Computed values

Au₅GePd₆ (Immm, #71) / DFT (r2SCAN) / palladium 4d density of states at the Fermi energy per eV per palladium atom 0.21 / gold 5d density of states at the Fermi energy per eV per gold atom 0.091 / germanium 4s density of states at the Fermi energy per eV per germanium atom 0.066 / germanium 4p density of states at the Fermi energy per eV per germanium atom 0.33
BiSeY₂ (R3̄m, #166) / r²SCAN+rVV10 / yttrium 4d density of states at the Fermi energy per eV per yttrium atom 0.67 / bismuth 6s density of states at the Fermi energy per eV per bismuth atom 0.005 / bismuth 6p density of states at the Fermi energy per eV per bismuth atom 0.13 / selenium 4p density of states at the Fermi energy per eV per selenium atom 0.060
SrZnAl (P-6m2) / DFT (r2SCAN) / strontium 4d density of states at the Fermi energy per eV per strontium atom 0.72 / zinc 3d density of states at the Fermi energy per eV per zinc atom 0.011 / aluminum 3p density of states at the Fermi energy per eV per aluminum atom 0.73
Pb2PtPuO6 (C2/m) / r²SCAN+U / lead 6s density of states at the Fermi energy per eV per lead atom 0.027 / lead 6p density of states at the Fermi energy per eV per lead atom 0.024 / platinum 5d density of states at the Fermi energy per eV per platinum atom 0.40 / plutonium 6d density of states at the Fermi energy per eV per plutonium atom 0.010 / plutonium 5f density of states at the Fermi energy per eV per plutonium atom 0.10 / oxygen 2p density of states at the Fermi energy per eV per oxygen atom 0.075
Ni₃Pt₄Rh (I4/mmm, #139) / DFT (r2SCAN) / nickel 3d density of states at the Fermi energy per eV per nickel atom 1.19 / rhodium 4d density of states at the Fermi energy per eV per rhodium atom 1.90 / platinum 5d density of states at the Fermi energy per eV per platinum atom 0.80
AsTe3 (R-3m) / r²SCAN+rVV10 / arsenic 4s density of states at the Fermi energy per eV per arsenic atom 0.049 / arsenic 4p density of states at the Fermi energy per eV per arsenic atom 0.38 / tellurium 5s density of states at the Fermi energy per eV per tellurium atom 0.033 / tellurium 5p density of states at the Fermi energy per eV per tellurium atom 0.50
BaGa₃Mg (I4̄m2, #119) / DFT (r2SCAN) / barium 5d density of states at the Fermi energy per eV per barium atom 0.50 / gallium 4s density of states at the Fermi energy per eV per gallium atom 0.032 / gallium 4p density of states at the Fermi energy per eV per gallium atom 0.37
IrO₄Rh (I4₁md, #109) / DFT (r2SCAN) / rhodium 4d density of states at the Fermi energy per eV per rhodium atom 0.80 / iridium 5d density of states at the Fermi energy per eV per iridium atom 0.90 / oxygen 2p density of states at the Fermi energy per eV per oxygen atom 0.36